First-principles data

- Hf(NH3)Br3 adsorbed on Hf/N-terminated HfN(100): rev-vdW-DF2 (remark: the program warned about an electronic state) d_min(Hf–N), adsorbate Hf to surface N 2.17 Å, shortest bond from adsorbate Hf to surface Hf 3.06 Å, d_min(Br–Hf), adsorbate Br to surface Hf 2.75 Å, longest Hf-Br bond length in the adsorbate 2.76 Å, d(Hf–N) in the adsorbate 2.35 Å, longest N-H bond length in the adsorbate 1.03 Å